Calculated properties

| Compound | Symmetry | Case | Method | Remark | E_surf [J m⁻²] |
|---|---|---|---|---|---|
| La2Cu(SeO3)4 | P21/c, No. 14 | (100) slab | r²SCAN+U+rVV10 | - | 0.61 |
| Ca6IrGa2 | P-62m, No. 189 | (21-30) slab | r²SCAN | - | 0.68 |
| B2 ScPd | - | (111) slab | r²SCAN | - | 1.46 |
| LaAcCoAlO6 | P4/nmm, No. 129 | (100) slab, no spin | r²SCAN | - | 1.75 |
| A15 Mo3Ge | Pm-3n | (310) surface | r²SCAN | - | 2.66 |
| LuTa3Re3Os | R-3m, No. 166 | (10-11) slab | r²SCAN | - | 2.99 |
| Ta2NiOs3Rh2 | P4mm, No. 99 | (113) slab, no spin | r²SCAN | - | 2.90 |
| Al7As4PS3 | Pmc21 | (010) surface | r²SCAN+rVV10 | - | 0.76 |
| NiSeO4 (nickel selenate) | Cmcm, No. 63 | (112) slab | r²SCAN+U | - | 0.61 |
| Ba8Ca2V6O25 | P3 | (11-22) surface | r²SCAN | - | 0.67 |
| BaNi2P4 | Fddd | (101) surface, no spin | r²SCAN | - | 0.70 |
| CuCdAlTe3 | Cm | (51-2) surface | r²SCAN+rVV10 | - | 0.47 |
| HfZr2Ni2 | Pnnm, No. 58 | (010) slab, no spin | r²SCAN | - | 1.95 |
| BAs (boron arsenide) | P42/mnm, No. 136 | (001) slab | r²SCAN | - | 1.13 |
| Sc3Hf4N8 | C2/m | (001) surface | r²SCAN | - | 1.36 |
| MgPtAu4Sc2O8 | C2/m, No. 12 | (62-1) slab | r²SCAN | may be polar | 1.20 |
| CuAl2PN4 | I-42m, No. 121 | (101) slab | r²SCAN | may be polar | 2.57 |
| PbHg6Cd11Se6S12 | P1, No. 1 | (2-11) slab | r²SCAN+rVV10 | - | 0.39 |
| CaLaScHfO6 | Pc, No. 7 | (112) slab | r²SCAN | - | 1.38 |
| Y5V2O12 | P-1, No. 2 | (10-1) slab | r²SCAN+U | - | 0.98 |
| HoScReOs3 | R3m | (01-15) surface | r²SCAN | - | 2.53 |
| AgCuCdGeSe4 | I-4, No. 82 | (110) slab | r²SCAN+rVV10 | - | 0.64 |
| rhombohedral aluminum carbide | - | (0001) slab | r²SCAN | - | 1.22 |
| TiTaFeCoAs2 | P21/m | (11-1) surface | r²SCAN | - | 1.75 |